DFT (PBEsol) predicts that GeSnSiN4 in I212121 has a mean distance from Sn to its 4 nearest neighbours of 2.036 Å.